## FrNpTe2 [P63/mmc]
r2SCAN+rVV10 results
minimum Np–Te interatomic distance: 3.18 Å
minimum Fr–Te interatomic distance: 3.86 Å

## MnWO4 [Cmcm]
r2SCAN+U results
minimum W–O interatomic distance: 1.76 Å
minimum Mn–O interatomic distance: 2.11 Å

## tetragonal TaCoBa2O6 [I4/mmm, No. 139]
r2SCAN+U results
minimum Co–O interatomic distance: 1.91 Å
minimum Ta–O interatomic distance: 1.98 Å
minimum Ba–O interatomic distance: 2.85 Å

## tetragonal USbAs [P4/nmm, No. 129]
r2SCAN meta-GGA results
minimum U–As interatomic distance: 2.91 Å
Sb–Sb nearest-neighbor distance: 2.94 Å

## tetragonal GaNbSc [P4/nmm, No. 129]
r2SCAN meta-GGA results
Nb–Nb nearest-neighbor distance: 2.77 Å
minimum Nb–Ga interatomic distance: 2.82 Å
minimum Sc–Ga interatomic distance: 2.83 Å

## NiPd5Pt2 [I4/mmm]
r2SCAN meta-GGA results
minimum Ni–Pd interatomic distance: 2.70 Å
Pd–Pd nearest-neighbor distance: 2.70 Å
Pt–Pt nearest-neighbor distance: 2.74 Å

## orthorhombic VFeO4 [Imma, No. 74]
r2SCAN+U results
minimum V–O interatomic distance: 1.68 Å
minimum Fe–O interatomic distance: 1.99 Å

## tetragonal BiSn2Pt9 [P4/mmm, No. 123]
r2SCAN meta-GGA results
Pt–Pt nearest-neighbor distance: 2.82 Å
minimum Pt–Sn interatomic distance: 2.83 Å
minimum Pt–Bi interatomic distance: 2.88 Å

## CoSb(PO4)2 [P-1]
r2SCAN+U results
minimum P–O interatomic distance: 1.48 Å
minimum Co–O interatomic distance: 1.92 Å
minimum Sb–O interatomic distance: 1.95 Å

## HgSb2I6 [P-31m]
r2SCAN+rVV10 results
minimum Sb–I interatomic distance: 3.04 Å
minimum Hg–I interatomic distance: 3.54 Å

## ThTa4O12 [I4/mmm]
r2SCAN meta-GGA results
minimum Ta–O interatomic distance: 1.95 Å
minimum Th–O interatomic distance: 2.48 Å

## tetragonal CuPtSrSb2 [P4/nmm, No. 129]
r2SCAN meta-GGA results
minimum Pt–Sb interatomic distance: 2.66 Å
minimum Cu–Sb interatomic distance: 2.69 Å
minimum Sr–Sb interatomic distance: 3.49 Å

## rhombohedral HfBaAs2 [R-3m, No. 166]
r2SCAN+rVV10 results
minimum Hf–As interatomic distance: 2.76 Å
minimum Ba–As interatomic distance: 3.23 Å

## hexagonal Bi2RuZr3Y3 [P-62m, No. 189]
r2SCAN+rVV10 results
minimum Zr–Ru interatomic distance: 2.73 Å
minimum Y–Bi interatomic distance: 3.20 Å

## orthorhombic Mg3EuGe3 [Cmcm, No. 63]
r2SCAN meta-GGA results
Ge–Ge nearest-neighbor distance: 2.46 Å
minimum Mg–Ge interatomic distance: 2.71 Å
minimum Eu–Ge interatomic distance: 3.17 Å

## RbTlIn2Br4 [P2/m]
r2SCAN+rVV10 results
minimum In–Br interatomic distance: 3.29 Å
minimum Tl–Br interatomic distance: 3.33 Å
minimum Rb–Br interatomic distance: 3.35 Å

## Na3Bi2NpTe6 [C2/m]
r2SCAN+rVV10 results
minimum Bi–Te interatomic distance: 3.14 Å
minimum Np–Te interatomic distance: 3.17 Å
minimum Na–Te interatomic distance: 3.19 Å

## K2Fe2Cl7 [C2/m]
r2SCAN+U+rVV10 results
minimum Fe–Cl interatomic distance: 2.23 Å
minimum K–Cl interatomic distance: 3.08 Å

## RbTlMoO4 [P21/m]
r2SCAN meta-GGA results
minimum Mo–O interatomic distance: 1.75 Å
minimum Tl–O interatomic distance: 2.59 Å
minimum Rb–O interatomic distance: 2.85 Å

## orthorhombic AlNi9Y2 [Cmmm, No. 65]
r2SCAN meta-GGA results
Ni–Ni nearest-neighbor distance: 2.42 Å
minimum Ni–Al interatomic distance: 2.43 Å
minimum Y–Ni interatomic distance: 2.78 Å

## rhombohedral MnSrLi2Br6 [R3, No. 146]
r2SCAN+U+rVV10 results
minimum Li–Br interatomic distance: 2.62 Å
minimum Mn–Br interatomic distance: 2.69 Å
minimum Sr–Br interatomic distance: 2.98 Å

## monoclinic CrAgF4 [P21/c, No. 14]
r2SCAN+U results
minimum Cr–F interatomic distance: 1.88 Å
minimum Ag–F interatomic distance: 2.31 Å

## orthorhombic Sn2Pd3P [Cmc21, No. 36]
r2SCAN meta-GGA results
minimum Pd–P interatomic distance: 2.41 Å
minimum Pd–Sn interatomic distance: 2.66 Å

## monoclinic ZrCu2Na2Se4 [C2/m, No. 12]
r2SCAN meta-GGA results
minimum Cu–Se interatomic distance: 2.41 Å
minimum Zr–Se interatomic distance: 2.72 Å
minimum Na–Se interatomic distance: 2.97 Å

## GdCuAl [P-62m]
r2SCAN meta-GGA results
minimum Cu–Al interatomic distance: 2.63 Å
minimum Gd–Cu interatomic distance: 2.89 Å

## monoclinic Ag3LaF6 [P21/c, No. 14]
r2SCAN meta-GGA results
minimum Ag–F interatomic distance: 2.24 Å
minimum La–F interatomic distance: 2.42 Å

## B33 PdZr
r2SCAN meta-GGA results
minimum Zr–Pd interatomic distance: 2.80 Å

## monoclinic WScCa2O6 [C2/m, No. 12]
r2SCAN+U results
minimum W–O interatomic distance: 1.92 Å
minimum Sc–O interatomic distance: 2.07 Å
minimum Ca–O interatomic distance: 2.36 Å

## TaRh2Pd [P4/mmm]
r2SCAN meta-GGA results
minimum Rh–Pd interatomic distance: 2.73 Å
minimum Ta–Rh interatomic distance: 2.73 Å

## tetragonal PuNaF4 [P4/mmm, No. 123]
r2SCAN meta-GGA results
minimum Pu–F interatomic distance: 2.38 Å
minimum Na–F interatomic distance: 2.44 Å

## orthorhombic C5H5NO5S [P212121, No. 19]
r2SCAN+rVV10 results
minimum C–H interatomic distance: 1.08 Å
minimum C–O interatomic distance: 1.20 Å
minimum O–S interatomic distance: 1.43 Å
minimum C–N interatomic distance: 1.47 Å

## CoNi3 [Cmmm]
r2SCAN meta-GGA results
Co–Co nearest-neighbor distance: 2.45 Å
Ni–Ni nearest-neighbor distance: 2.45 Å